With transition-state theory with Eckart tunneling on PW6B95-D3(BJ)//ωB97X-D3(BJ), we obtain for the gas-phase reaction Al(CH3CH(CH3)O)(CH3)2 + SiH3NHSiH3 → Al(N(SiH3)2)(CH3)2 + CH3CH(CH3)OH (second reactant: a molecular model of an imide bridge; surface modeled: silicon nitride) (remark: not checked against measurements; overstated, as the saddle lies below the reactants) a log10 of the rate constant in cm³ molecule⁻¹ s⁻¹ (100 °C, high-pressure limit) of -14.3, a log10 of the rate constant in cm³ molecule⁻¹ s⁻¹ (200 °C, high-pressure limit) of -14.1, a log10 of the rate constant in cm³ molecule⁻¹ s⁻¹ (300 °C, high-pressure limit) of -14.4 and a log10 of the rate constant in cm³ molecule⁻¹ s⁻¹ (400 °C, high-pressure limit) of -14.7. With r²SCAN on r²SCAN+rVV10 geometries, we obtain for intact adsorbed H2O on pristine C54 TiSi2(001) (coverage 0.64 per nm²) (remark: the thin slab distorts; the surface is metastable, as it has a lower form) a work function with the adsorbate of 3.47 eV. Calculations on a surface Hf atom (bonded to 5 O, and to N of the adsorbate; 0.8 Å below the adsorbate-free surface's top heavy atom) beside intact adsorbed aniline on clean monoclinic HfO2(001) surface (coverage 0.95 per nm²) with HSE06 ΔSCF on r²SCAN+rVV10 geometries (remark: its lab check passed, but had no case like this; the surface is metastable, as it has a lower form; its calibration, in a metal, may not carry over; less sure for a transition metal in a compound) yield a core-level Hf 4f7/2 binding energy (from the vacuum level of the adsorbate-free surface, calibrated to one measured line) of 22.07 eV. With ωB97M-V//ωB97X-D3(BJ), we obtain for the gas-phase dissociation PHMe⁺ → PH + CH3⁺ (remark: not checked against measurements) a dissociation energy at 0 K of 4.11 eV.